DFT results

| Formula | Symmetry | System | Method | Remark | Smallest-magnitude principal value of the ¹¹⁵In hyperfine tensor [MHz] | Indium-115 hyperfine tensor eigenvalue with the second-largest absolute value [MHz] | Largest-magnitude principal value of the ¹¹⁵In hyperfine tensor [MHz] |
|---|---|---|---|---|---|---|---|
| c-In2O3 | - | Vac_O center, charge +1, spin 1/2, about C1 symmetry, nucleus: In with 5 O at 2.10 to 2.18 Å, 4.12 Å from the atom with the most spin | HSE06 | probably depends on the cell's size; the isotropic part lacks core polarization | 419 | 420 | 447 |
| InGaZnO4 | P2/m, no. 10 | Vac_Zn-Vac_Zn pair, Ga and Zn ordered in rows, charge -1, spin 1/2, about C1 symmetry, nucleus: In with 6 O at 2.08 to 2.27 Å, 2.27 Å from the atom with the most spin | HSE06 | the isotropic part lacks core polarization | -42.9 | -49.5 | -49.9 |